DFT results

- amorphous In-Ga mixed oxide with a molar In-to-Ga ratio of 3:1, O atom (bonded to 3 In; 1.94 Å from the defect) at interstitial H (charge +1; as a hydroxyl; nearest metals Ga at 2.5 Å, In at 2.6 Å, In at 2.9 Å, In at 3.0 Å and In at 3.1 Å): DFT-r2SCAN (remark: not checked against measurements; a learned potential made the glass; without the cell's charged background, about 0.2 eV higher per unit of positive charge; with the core hole its sign may differ) initial-state O 1s binding-energy shift (relative to its element's mean in the defect-free film) -0.14 eV, initial-state O 1s binding-energy shift (relative to the same atom without the defect) 0.31 eV
- amorphous Ga-Zn mixed oxide with a molar Ga-to-Zn ratio of 1:5, O atom (bonded to 1 Ga and 2 Zn; to 1 Ga and 3 Zn without the defect; 2.64 Å from the defect) at an O vacancy (charge +2; the missing O was bonded to 1 Ga and 3 Zn; nearest metals Ga at 2.0 Å, Zn at 2.1 Å, Zn at 2.6 Å, Zn at 2.7 Å and Ga at 3.2 Å): DFT-r2SCAN (remark: not checked against measurements; a learned potential made the glass; without the cell's charged background, about 0.2 eV higher per unit of positive charge; with the core hole its sign may differ) initial-state O 1s binding-energy shift (relative to its element's mean in the defect-free film) 0.04 eV, initial-state O 1s binding-energy shift (relative to the same atom without the defect) -0.26 eV
- amorphous In-Zn oxide (In:Zn = 1:1), O atom (bonded to 2 In and 2 Zn; 2.82 Å from the defect) at interstitial H (charge -1; as H on metal; nearest metals Zn at 1.7 Å, Zn at 1.7 Å, Zn at 2.1 Å, In at 3.4 Å and Zn at 3.5 Å): DFT-r2SCAN (remark: not checked against measurements; a learned potential made the glass; usually not the lowest form at this charge; includes a lasting rearrangement of the glass; without the cell's charged background, about 0.2 eV higher per unit of positive charge; with the core hole its sign may differ) initial-state O 1s binding-energy shift (relative to its element's mean in the defect-free film) 0.09 eV, initial-state O 1s binding-energy shift (relative to the same atom without the defect) 0.18 eV
- amorphous InGaZnO_x (In/Ga/Zn molar ratio 10/1/1), O atom (bonded to 2 In and 1 Ga; 3.94 Å from the defect) at an O vacancy (charge +2; the missing O was bonded to 4 In; nearest metals In at 2.2 Å, In at 2.4 Å, In at 2.7 Å, In at 2.8 Å and In at 3.5 Å): DFT-r2SCAN (remark: not checked against measurements; a learned potential made the glass; without the cell's charged background, about 0.2 eV higher per unit of positive charge; with the core hole its sign may differ) initial-state O 1s binding-energy shift (relative to its element's mean in the defect-free film) 0.03 eV, initial-state O 1s binding-energy shift (relative to the same atom without the defect) -0.02 eV
- amorphous In-Ga mixed oxide with a molar In-to-Ga ratio of 1:1, O atom (bonded to 1 In and 2 Ga; to 2 In and 2 Ga without the defect; 2.91 Å from the defect) at interstitial H (charge -1; as a hydroxyl; nearest metals Ga at 2.3 Å, Ga at 2.6 Å, In at 2.6 Å, Ga at 2.6 Å and In at 2.7 Å): DFT-r2SCAN (remark: not checked against measurements; a learned potential made the glass; metals trap two of the electrons, and in HSE06 such forms are almost never as stable as charge +1; includes a lasting rearrangement of the glass; without the cell's charged background, about 0.2 eV higher per unit of positive charge; with the core hole its sign may differ) initial-state O 1s binding-energy shift (relative to its element's mean in the defect-free film) 0.22 eV, initial-state O 1s binding-energy shift (relative to the same atom without the defect) -0.36 eV
- amorphous In-Zn oxide (In:Zn = 2:1), O atom (bonded to 3 In; 3.90 Å from the defect) at an O vacancy holding two H (charge 0; as two H on metals; the missing O was bonded to 3 In and 1 Zn; nearest metals In at 2.0 Å, In at 2.1 Å, In at 2.4 Å, Zn at 2.7 Å and In at 3.3 Å): DFT-r2SCAN (remark: not checked against measurements; a learned potential made the glass; with the core hole its sign may differ) initial-state O 1s binding-energy shift (relative to its element's mean in the defect-free film) -0.15 eV, initial-state O 1s binding-energy shift (relative to the same atom without the defect) -0.10 eV
- amorphous In-Ga-Zn oxide (In:Ga:Zn = 2:1:1), O atom (bonded to 2 In, 1 Ga and 1 Zn; 3.83 Å from the defect) at interstitial H (charge +1; as a hydroxyl; nearest metals Zn at 2.5 Å, In at 2.6 Å, Zn at 2.7 Å, Ga at 2.9 Å and Zn at 2.9 Å): DFT-r2SCAN (remark: not checked against measurements; a learned potential made the glass; includes a lasting rearrangement of the glass; without the cell's charged background, about 0.2 eV higher per unit of positive charge; with the core hole its sign may differ) initial-state O 1s binding-energy shift (relative to its element's mean in the defect-free film) 0.43 eV, initial-state O 1s binding-energy shift (relative to the same atom without the defect) 0.04 eV
- amorphous In-Ga mixed oxide with a molar In-to-Ga ratio of 1:5, O atom (bonded to 4 Ga; 3.25 Å from the defect) at an O vacancy holding two H (charge +2; as one H on metal and a hydroxyl; the missing O was bonded to 1 In and 2 Ga; nearest metals Ga at 1.8 Å, Ga at 1.9 Å, In at 2.3 Å, Ga at 3.1 Å and Ga at 3.3 Å): DFT-r2SCAN (remark: not checked against measurements; a learned potential made the glass; without the cell's charged background, about 0.2 eV higher per unit of positive charge; with the core hole its sign may differ) initial-state O 1s binding-energy shift (relative to its element's mean in the defect-free film) 0.49 eV, initial-state O 1s binding-energy shift (relative to the same atom without the defect) 0.07 eV
- amorphous In-Zn oxide (In:Zn = 5:1), O atom (bonded to 3 In and 1 Zn; 2.85 Å from the defect) at interstitial H (charge -1; as a hydroxyl; nearest metals In at 2.4 Å, Zn at 2.5 Å, In at 2.7 Å, In at 2.9 Å and In at 2.9 Å): DFT-r2SCAN (remark: not checked against measurements; a learned potential made the glass; it may ionize in a larger cell; metals trap two of the electrons, and in HSE06 such forms are almost never as stable as charge +1; without the cell's charged background, about 0.2 eV higher per unit of positive charge; with the core hole its sign may differ) initial-state O 1s binding-energy shift (relative to its element's mean in the defect-free film) 0.00 eV, initial-state O 1s binding-energy shift (relative to the same atom without the defect) -0.21 eV
- amorphous In-Zn mixed oxide with a molar In-to-Zn ratio of 1:5, O atom (bonded to 4 Zn; 2.98 Å from the defect) at an O vacancy holding one H (charge -1; as H on metal; the missing O was bonded to 2 In and 1 Zn; nearest metals In at 1.7 Å, Zn at 1.8 Å, In at 2.6 Å, Zn at 2.8 Å and In at 3.0 Å): DFT-r2SCAN (remark: not checked against measurements; a learned potential made the glass; it may ionize in a larger cell; metals trap two of the electrons, and in HSE06 such forms are almost never as stable as charge +1; without the cell's charged background, about 0.2 eV higher per unit of positive charge; with the core hole its sign may differ) initial-state O 1s binding-energy shift (relative to its element's mean in the defect-free film) 0.09 eV, initial-state O 1s binding-energy shift (relative to the same atom without the defect) 0.00 eV
- amorphous In-Ga-Zn oxide (In:Ga:Zn = 2:1:2), O atom (neighbours Ga at 1.93 Å (which has 4 O), Ga at 1.93 Å (4 O), Zn at 2.00 Å (4 O), Zn at 2.05 Å (2 O); 2.86 Å from the defect) at an O vacancy with one H 2.2 Å away (charge -1; as H on metal; the missing O was bonded to 2 In and 1 Zn; the metals nearest to the vacant site are Zn at 1.7 Å, In at 2.0 Å, In at 2.4 Å, Zn at 2.9 Å and Ga at 3.5 Å): DFT-r2SCAN (remark: not checked against measurements; a learned potential made the glass; metals trap two of the electrons, and in HSE06 such forms are almost never as stable as charge +1; without the cell's charged background, about 0.2 eV higher per unit of positive charge; with the core hole its sign may differ) initial-state O 1s binding-energy shift (relative to its element's mean in the defect-free film) 0.99 eV, initial-state O 1s binding-energy shift (relative to the same atom without the defect) 0.52 eV
- amorphous Ga-Zn oxide (Ga:Zn = 2:1), O atom (bonded to 2 Ga and 1 Zn; 3.13 Å from the defect) at interstitial H (charge -1; as a hydroxyl; nearest metals Ga at 2.4 Å, Zn at 2.5 Å, Zn at 3.1 Å, Ga at 3.1 Å and Zn at 3.2 Å): DFT-r2SCAN (remark: not checked against measurements; a learned potential made the glass; it may ionize in a larger cell; metals trap two of the electrons; without the cell's charged background, about 0.2 eV higher per unit of positive charge; with the core hole its sign may differ) initial-state O 1s binding-energy shift (relative to its element's mean in the defect-free film) -0.16 eV, initial-state O 1s binding-energy shift (relative to the same atom without the defect) 0.28 eV